Calculated properties

PBEsol gives tetragonal MgScNi (space group P4/mmm, tetragonal) a calculated band gap of 0.0 eV.
HSE06 gives tetragonal Ti2MnRh2AuAl2 (space group P-4m2, tetragonal) a calculated band gap of 0.0 eV.
HSE06 gives rhombohedral Sr4IrO6 (space group R-3c, rhombohedral) a calculated band gap of 1.1 eV.
LDA predicts that orthorhombic TlFeBr4 (space group Pnna, orthorhombic) (remark: not the ground state) has a calculated band gap of 0.9 eV.
HSE03+SOC gives hexagonal CaCuSb (space group P63/mmc, hexagonal) a calculated band gap of 0.0 eV.
PBEsol+DMFT predicts that monoclinic LaY2Fe4Ni5 (space group C2, monoclinic) has a calculated band gap of 0.0 eV.
HISS+SOC predicts that monoclinic SrTeF6 (space group C2/m, monoclinic) has a calculated band gap of 5.9 eV.
HSE06 predicts that the (110) surface of Ta3Ru4Al (space group P4/mmm) (8.6 Å film) has a calculated band gap of 0.0 eV.
HSE06 predicts that the (100) surface plane of tetragonal Mg2SnSiP4 (space group I-4, tetragonal) (5.8 Å thick) has a calculated band gap of 1.5 eV.
HSE06 predicts that TaCo (space group Cmcm) has a calculated band gap of 0.0 eV.
HSE06 predicts that tetragonal Zr4Ta4Rh (space group I4/mmm, tetragonal) has a calculated band gap of 0.0 eV.
HSEsol predicts that the (10-10) surface plane of rhombohedral ScRh4Ga3 (space group R-3m, rhombohedral) (3.7 Å thick) has a calculated band gap of 0.0 eV.
HSE06+D3 gives a 2D slab of trigonal MgI2 (space group P3m1, trigonal) (2L) a calculated band gap of 4.5 eV.
HSE03 gives orthorhombic TaNbGe (space group Pnma, orthorhombic) a calculated band gap of 0.0 eV.
HSE06 predicts that the (100) surface of Mg2HfO4 (space group C2/m) (15.8 Å film) has a calculated band gap of 5.6 eV.
HSE06 gives the (010) surface plane of monoclinic Cd5SSe2Te2 (space group Cm, monoclinic) (6.6 Å thick) a calculated band gap of 2.3 eV.